First-principles data

- the reaction Pt(MeCp)* → Pt(cyclo[C(CH2)CHCHCHCH])* + H* on Pt(111): harmonic transition-state theory on r2SCAN+rVV10//rev-vdW-DF2 (remark: the same calculation in rev-vdW-DF2 missed its lab check on barriers; the barrier may be too low, as DFT didn't follow the whole path) 200 °C forward rate constant, log10(k/s⁻¹) 5.0, 300 °C forward rate constant, log10(k/s⁻¹) 6.3, 400 °C forward rate constant, log10(k/s⁻¹) 7.2
- magnesium aluminate spinel [Fd-3m], K<sub>Al</sub> defect: DFT (r2SCAN) Bader charge of the K atom in charge state -2 0.73 e
- surface reaction SiH<sub>3</sub>CH<sub>3</sub>* → CH<sub>3</sub>* + SiH<sub>3</sub>* over Si-terminated tetragonal MoSi<sub>2</sub>(112) pre-covered by 16.9 Si atoms per square nanometre, 1.24 nm² surface supercell: RPBE//rev-vdW-DF2 (remark: the surface itself rearranges; the layer rearranges into a lower form than its reference; the layer has a lower arrangement that the search missed; counts from the reactant's rearranged layer; the top may be too high, as its layer is in a higher form than the reactant's; the reactant is unbound in this method, so this means little) activation energy (E<sub>a</sub>) relative to the adsorbed reactant state 1.53 eV
- substitutionally Si-doped MgZnO<sub>2</sub> (Pmc21, 12.5% of Mg sites, 2.6×10²¹ cm⁻³), ordered alloy, periodic dopants in charge state q = 0, undoped lattice parameters from r2SCAN, w/o SOC: LAK on r2SCAN geometries (remark: the same calculation in HSE06 missed its lab check) electron optical effective mass along a from the rigid bands of the pristine host at equal carrier density 0.721 m_0, b-axis optical effective mass of the pure host with the Fermi level rigidly shifted to give the same electron density 0.814 m_0, m*<sub>opt</sub> ∥ c (undoped host, rigid bands, same n) 0.701 m_0
- a CuInP2S6-type monolayer of AgBiP2Se6 in its polar form, the polar form is taken with its dipole pointing up, doped by two symmetric gates, carriers at 300 K, atoms held fixed: DFT (LDA) (remark: not checked against measurements; rough if the carriers fill a light pocket) Fermi level relative to the valence band maximum at a hole density of 10×10¹³ cm⁻² -28 meV, Fermi level relative to the valence band maximum at a hole density of 3×10¹³ cm⁻² 19 meV, Fermi level relative to the valence band maximum at a hole density of 1×10¹³ cm⁻² 52 meV, Fermi-level offset E<sub>F</sub> − E<sub>c</sub> at an n-type sheet carrier concentration of 1×10¹³ cm⁻² 102 meV, Fermi-level offset E<sub>F</sub> − E<sub>c</sub> at an n-type sheet carrier concentration of 3×10¹³ cm⁻² 157 meV
- reaction Ir(EtCp)(chd)* → Ir(cyclo[CH2CHCHCHCHCH])(EtCp)* + H* on Ir(211) precovered with 7.7 CO per nm², 1.82 nm² cell, chd: 1,3-cyclohexadiene: optB88-vdW//rev-vdW-DF2 (remark: the same calculation in rev-vdW-DF2 missed its lab check on clean surfaces' barriers) transition-state energy referenced to the vapor-phase reactant -1.76 eV
- a-SiO<sub>2</sub> with one OH per six Si and one extra Ir atom, defect charge -1, E<sub>F</sub> at mid-gap, mean over cells (lowest-energy site in each): r2SCAN+rVV10 on r2SCAN geometries (remark: not checked against measurements; the glass is a bond-switching model) solution energy with bulk iridium as the reference state 4.84 eV, E<sub>sol</sub> vs. isolated Ir atom -2.74 eV
- an O vacancy with added F near the interface of amorphous ZrO2 on amorphous Al2O3, 0.1 Å into the amorphous Al2O3 from interface 1: DFT (r2SCAN) (remark: one site in one model; not checked against measurements) F dissociation energy to interstitial F 5.5 Å into a-Al<sub>2</sub>O<sub>3</sub>, E<sub>F</sub> at the CBM of a-ZrO<sub>2</sub> 0.63 eV
- amorphous indium zinc oxide with an atomic In:Zn ratio of 1:3, O atom (bonded to 1 In and 3 Zn; 2.60 Å from the defect) at an O vacancy holding one H (charge -1; as H on metal; the missing O was bonded to 1 In and 3 Zn; nearest metals In at 1.5 Å, Zn at 1.8 Å, Zn at 1.9 Å, Zn at 2.2 Å and In at 3.3 Å): LAK on r2SCAN geometries (remark: such values missed their lab check; a learned potential made the glass; it may ionize in a larger cell; metals trap two of the electrons, and in HSE06 such forms are almost never as stable as charge +1) C_Q (e²qQ/h) of ¹⁷O -1.88 MHz
- amorphous gallium zinc oxide with an atomic Ga:Zn ratio of 1:5, Zn atom (bonded to 5 O at 2.00 to 2.11 Å), pristine, quenched model 3: DFT (r2SCAN) (remark: such values missed their lab check; a learned potential made the glass) C_Q (e²qQ/h) of ⁶⁷Zn 10.7 MHz, quadrupole asymmetry parameter η 0.54
- dissociation of adsorbed CNH into adsorbed CN and H on the Al/Ru-terminated RuAl(110) surface: harmonic transition-state theory on r2SCAN+rVV10//rev-vdW-DF2 (remark: the same calculation in rev-vdW-DF2 missed its lab check on barriers; the slab's lower magnetic state isn't used) 200 °C forward rate constant, log10(k/s⁻¹) 7.4, 300 °C forward rate constant, log10(k/s⁻¹) 8.3, 400 °C forward rate constant, log10(k/s⁻¹) 9.0, lg(k<sub>rev</sub>/s⁻¹) at 300 °C, site-normalised, unit coverages 5.2
- fluorine incorporated in place of oxygen in an amorphous Ga-Zn-O network (Ga-to-Zn ratio of 1 to 2): HSE06 (relaxed in HSE06) (remark: a learned potential made the glass; not checked against measurements; some of its traps are shallow in r2SCAN, and may ionise in a larger cell) site-to-site standard deviation of the +1/-1 thermodynamic transition level 0.27 eV
- bixbyite In2O3 [Ia-3], N on O's site next to a vacancy of O, net spin 1 μB at charge +2 and 0 μB at charge +1, in a metastable form at charge +2: HISS (remark: one charge is never the lowest (negative U); such barriers missed their lab check, and real ones can be far lower) classical barrier to electron trapping by the defect in charge state +2, from configuration-coordinate curves 0.12 eV, activation barrier for capture of an electron at charge +2, Marcus model 0.14 eV
- 3C-SiC [F-43m], W on Si's site, charge +1, 1 unpaired electron, no free-carrier scattering, 1e20 defects/cm³: HSE06 (partly with r2SCAN force constants) + T-matrix and Boltzmann transport (remark: the same calculation in r2SCAN missed its lab check on dopants that give free carriers; the defect's scattering is probably a little low; leaves out scattering by the defect's spin or reorientation; from a small supercell, whose images affect the defect strongly; the force constants are rough) ⟨τ<sub>ph</sub>-def⁻¹⟩ at 2 THz 4.7 ns⁻¹, ⟨τ<sub>ph</sub>-def⁻¹⟩ at 3 THz 210 ns⁻¹, ⟨τ<sub>ph</sub>-def⁻¹⟩ at 4 THz 380 ns⁻¹, ⟨τ<sub>ph</sub>-def⁻¹⟩ at 6 THz 160 ns⁻¹, ⟨τ<sub>ph</sub>-def⁻¹⟩ at 8 THz 110 ns⁻¹, ⟨τ<sub>ph</sub>-def⁻¹⟩ at 12 THz 92 ns⁻¹
- the reactant complex of the gas-phase protolysis TaH2Cp2F + HF → TaHCp2F2 + H2, singlet: ωB97X-D3(BJ) tantalum–hydrogen distance for the bond that the reaction cleaves 1.76 Å, Mayer bond order of the Ta–H bond broken in the reaction 0.92, hydrogen–fluorine distance for the bond that the reaction cleaves 0.96 Å, Mayer bond order of the H–F bond broken in the reaction 0.86, r_Ta–F (bond formed during the reaction) 3.86 Å, Mayer bond order of the Ta–F bond formed in the reaction 0.04
- wurtzite AlN with Ga on 12.5% of the cation sites and Gd on 12.5% of the cation sites, stress-free, one quasi-random Al36Ga6Gd6N48 cell, lowest unconstrained path found for polarization reversal in 48 formula units: DFT (r2SCAN) (remark: not checked against measurements) polarization reversal barrier 64.1 meV per formula unit
- the transition state of the gas-phase protolysis Al(C2H5)Cl2 + HCl → AlCl3 + C2H6, singlet path: ωB97X-D3(BJ) breaking aluminum–carbon bond distance 2.02 Å, breaking-bond Al-C MBO 0.84, breaking hydrogen–chlorine bond distance 1.43 Å, breaking-bond H-Cl MBO 0.62, forming Al–Cl bond length 2.38 Å, Mayer bond order (MBO) of the Al–Cl bond being formed 0.56
- reaction Al(CH3)2(Cp)* → Al(CH3)(Cp)* + CH3* on Al-terminated Ni2Al3(10-11): rev-vdW-DF2 (remark: this method missed its lab check) transition-state energy referenced to the vapor-phase reactant -1.35 eV
- amorphous oxide with a metal composition of In:Ga:Zn = 2:1:1, O atom (bonded to 2 In, 1 Ga and 1 Zn at 2.00 to 2.23 Å), pristine, quenched model 8: DFT (r2SCAN) (remark: such values missed their lab check; a learned potential made the glass) C_Q (e²qQ/h) of ¹⁷O -2.13 MHz, quadrupole asymmetry parameter η 0.44
- bare GaP(110) surface, neutral Ge atom on Ga's site, surface cell area 1.25 nm²: HSE06-D3(BJ)//r2SCAN+rVV10 (remark: r2SCAN+rVV10 missed its lab check; its electronic state is in doubt) ΔE<sub>seg</sub>(L6→L1, the top layer), negative for favourable segregation -1.12 eV, segregation energy from the 6th to the 2nd atomic layer, negative if favorable -0.50 eV, subsurface segregation energy from layer 6 to layer 3, negative if favored -0.37 eV, E<sub>seg</sub>, 6th → 4th layer (negative if favorable) -0.24 eV
- Nb(110) slab, initially bare, with F surface coverage of 4.3 atoms per square nanometre, reaction 1/2 F2(g) → F(surface), surface unit cell of 0.92 nm²: rev-vdW-DF2//r2SCAN+rVV10 (remark: r2SCAN+rVV10 missed its lab check) mean energy change of the reaction on going from zero to this coverage -4.76 eV, ΔE<sub>r</sub> averaged over the coverage interval starting at 3.3 nm⁻² and ending at this coverage -4.74 eV
- amorphous oxide with a metal composition of In:Ga:Zn = 2:1:3, Zn atom (bonded to 4 O; 3.45 Å from the defect) at an O vacancy holding two H (charge +2; as one H on metal and a hydroxyl; the missing O was bonded to 1 Ga and 3 Zn; nearest metals Zn at 1.9 Å, Zn at 2.0 Å, Zn at 2.3 Å, Ga at 3.1 Å and Zn at 3.4 Å): HSE06 on r2SCAN geometries (remark: such values missed their lab check; a learned potential made the glass) C_Q (e²qQ/h) of ⁶⁷Zn 18.7 MHz
- wurtzite ZnO [P63mc], Ir on Zn's site, charge +1, spin 1, about Cs symmetry, nucleus: O with 4 Zn at 1.96 to 1.97 Å, 5.11 Å from the atom with the most spin, mean of 2 alike: r2SCAN on HSE06 geometries quadrupolar coupling constant χ of oxygen-17 -0.15 MHz, spin-up minus spin-down electron count in the atom's Voronoi cell 0.007 electrons
- HN(CH<sub>3</sub>)<sub>2</sub> on η2-CuAl(001) with mixed Al/Cu termination (cell axes ordered b < c < a): r2SCAN+rVV10//rev-vdW-DF2 (remark: the same calculation in rev-vdW-DF2 missed its lab check on binding energies) Gibbs adsorption energy within the harmonic approximation at 200 °C and 10 Pa -0.22 eV, Gibbs adsorption energy within the harmonic approximation at 300 °C and 10 Pa 0.04 eV, Gibbs adsorption energy within the harmonic approximation at 400 °C and 10 Pa 0.29 eV